First-principles data

B at an W site in a-W36Si14N50, mean over sites by DFT (r2SCAN) (remark: a learned potential made the glass) → net Bader charge of B 0.81 e, B Bader volume 7.4 Å³, μ(B) 0 Bohr magnetons, nearest-neighbor distance of B 1.60 Å
W (Pm-3n), B interstitial migration, at the highest saddle for diffusion in three dimensions, B next to 5 W by DFT (r2SCAN) → B Bader charge -0.90 e, V_Bader(B) 8.6 Å³
Ta (Im-3m), B interstitial migration, at the highest saddle for diffusion in three dimensions, B next to 4 Ta by DFT (r2SCAN) → B Bader charge -1.47 e, V_Bader(B) 11.6 Å³